Crystal	Symmetry	Case	Functional	Remark	Result
CH3CH2I on Mo(110) with 4.5 preadsorbed N(CH3)2 per nm²	-	slab cell with a surface area of 1.12 nm²	rev-vdW-DF2	the program warned about an electronic state; the layer rearranges into a higher form than its reference, and a lower one may exist	q_ads (Bader) -0.16 e; ΔWF on adsorption -0.14 eV; highest-frequency harmonic mode of the adsorbate 3076 cm^-1
one N atom on free-standing monolayer h-BN with a four-atom hole (one N and its three neighbours)	-	-	r2SCAN+rVV10	not checked against measurements; roughly relaxed, and needn't be a minimum or a saddle	total energy referenced to the isolated atom, held at the widest channel's constriction 0.53 eV
reactant complex of the gas-phase ligand exchange PtH(CH3)2Cp + AlH3 → PtH2(CH3)Cp + AlH2(CH3)	-	S = 0	ωB97X-D3(BJ)	-	d(Pt–C) for the bond broken by the reaction 2.07 Å; bond order (Mayer) of the Pt–C bond broken on going from reactants to products 0.93; d(Al–H) for the bond broken by the reaction 1.60 Å; bond order (Mayer) of the Al–H bond broken on going from reactants to products 0.93; Pt-H bond distance (bond that forms during the reaction) 3.30 Å; Mayer bond order (MBO) of the Pt–H bond created during the reaction 0.00
rutile TiO2 supercell (8 formula units) containing 1 oxygen vacancy and 2 Al substituting for Ti	-	(110) film commensurately strained to a RuO2 substrate, minimum-energy configuration among those examined, Cm symmetry, ideal rutile axes ordered a ≤ b	r2SCAN+rVV10	not checked against measurements; the film keeps a shear from its dopants' order	length of lattice vector a 4.462 Å; unit-cell dimension b 4.462 Å; lattice parameter c 3.106 Å
the reaction WO2(C2H5)Cl* → WO2Cl* + C2H5* on W(110)	-	-	r2SCAN+rVV10//rev-vdW-DF2	this method puts whole depositions too far uphill	reaction energy with each species adsorbed separately -0.70 eV
amorphous mixed oxide of indium, gallium and zinc in the atomic proportions 10:1:1	-	O atom (bonded to 3 In at 2.05 to 2.12 Å), pristine structure from quench run 6	r2SCAN with semicore states	such values missed their lab check; a learned potential made the glass	oxygen-17 quadrupolar coupling C_Q 4.41 MHz
stibnite antimony(III) sulfide	-	Na incorporated on the Sb sublattice (Na_Sb), substitutional on Wyckoff letter c (multiplicity 4), sulfur coordination number 6, mean neighbour distance 2.84 Å	HSE06	a lower state may be missing	q_min (lowest stable charge state) -2 e
WO2Cl2_ads + H_ads → WO2Cl_ads + HCl_ads on the Si-terminated tetragonal WSi2(112) surface pre-covered by 7.2 hydrogen atoms per square nanometre	-	slab cell with a surface area of 1.24 nm²	rev-vdW-DF2	this method missed its lab check on clean surfaces' barriers; the layer rearranges into a higher form than its reference, and a lower one may exist	activation energy E_a (reference: reactants adsorbed separately) 1.71 eV; TS energy shift, covered minus clean surface, gas-referenced 0.35 eV
O diffusion along the Σ17 (410)[001] symmetric tilt grain boundary in fcc Cu	-	-	RPBE	the same calculation in r2SCAN missed its lab check	migration activation energy E_m of the O interstitial along [001] 0.33 eV; migration activation energy E_m of the O interstitial along [1-40] 1.06 eV
BN (boron nitride)	F-43m	N-on-B antisite defect (N_B), charge 0, C3v symmetry, atom: the defect's N, with 3 N as neighbours	RPBE at r2SCAN's lattice	-	Einstein wavenumber ν̃_E in the stiffest direction with the remaining atoms held fixed 973 cm^-1
4H-silicon carbide	P63mc	La incorporated on the C sublattice (La_C), 4H, h-site C, charge +2, 1 unpaired electron, off-site relaxation of La	PBEsol	from a small supercell, whose images affect the defect strongly; sensitive to a small gap between the defect's levels	radial force constant for the 4th shortest La–Si contact (counting Si atoms neighbouring La or its unrelaxed site) 9.9 eV/Å²; radial force constant for the 4th shortest La–C contact (counting C atoms neighbouring La or its unrelaxed site) 1.2 eV/Å²
amorphous In-Ga-Zn oxide (In:Ga:Zn = 1:1:2)	-	Zn atom (bonded to 3 O and 1 H; to 4 O without the defect; 1.89 Å from the defect) at an O vacancy holding one H (charge +1; as H on metal; the missing O was bonded to 1 In, 1 Ga and 2 Zn; nearest metals Ga at 1.8 Å, Zn at 2.2 Å, In at 2.5 Å, Zn at 2.9 Å and Ga at 3.2 Å)	LAK on r2SCAN geometries	such values missed their lab check; a learned potential made the glass	C_Q(⁶⁷Zn) 31.9 MHz
α-gallia	R-3c	Ni incorporated on the Ga sublattice (Ni_Ga), RTA at 300 K, q = -1, S = 2/2, n_def = 1×10²⁰ cm⁻³, without phonon–carrier scattering	PBEsol (partly with r2SCAN force constants) + T-matrix and Boltzmann transport	the same calculation in r2SCAN missed its lab check on dopants that give free carriers; the defect's scattering is probably a little low; leaves out scattering by the defect's spin or reorientation	phonon frequency f_50 at 50% of the accumulated κ_ph 2.5 THz; MFP at the 50% point of the phonon thermal conductivity accumulation function 67 nm
BPSG with an atomic ratio B:P:Si = 3:2:14 (modeled as Si28B6P4O75)	-	reaction P-O + CH3OH → P-OCH3 + H-O of one molecule with one P-O bond, for cleavage of an individual 1.58 Å P–O bond chosen for a low-lying transition state, target P bearing 4 O, departing O shared by 1 P and 1 Si, bridging angle 137°	transition-state theory on r2SCAN+rVV10	not checked against measurements; the glass is a bond-switching model; other bonds change too; the highest of 2 saddles; the H passes by way of another atom; rough, as the saddle's unstable mode wasn't resolved; a higher saddle may lie on the way; no tunnelling or back reaction	log10(A/s⁻¹) at 25 °C (ZPE term included in A) 12.4; log10(A/s⁻¹) at 400 °C (ZPE term included in A) 12.1; log10(A/s⁻¹) at 900 °C (ZPE term included in A) 12.1
anatase TiO2 (101) (bulk I41/amd, free-standing slab, 6 cation layers)	-	p(2×1), clean surfaces, 2 In on Ti sites plus 1 O vacancy per 39 Å², dopants one cation layer below the surface	one-shot HSE06 on r2SCAN+rVV10 orbitals and geometries	not checked against measurements; one-shot gaps come out too wide in this compound; the k-mesh can miss a band edge	electron affinity E_ea of the film face nearer the dopant atoms 3.66 eV; electron affinity χ on the far side of the film 4.16 eV; calculated E_g (counting any surface states) 4.14 eV
amorphous InGaZnO4 with 6.9 OH per nm²	-	band of the O-H stretch of hydrogen-bonded OH bonded to Si (one mode per cell) at the reacting site after the step O-SiH2(NEt2)* + H2O → O-SiH2(OH)* + HNEt2 (earlier: SiH2(NEt2)2 binds at O-H and loses NEt2 as HNEt2), 1.2 nm² cell	r2SCAN+rVV10	one small patch, and a learned potential made the glass; the product may have lower forms	average length of the stretching bonds 0.998 Å; axial component of the bond's Cartesian interatomic force constant 33.3 eV/Å²; H-bond contact distance between H and O 1.61 Å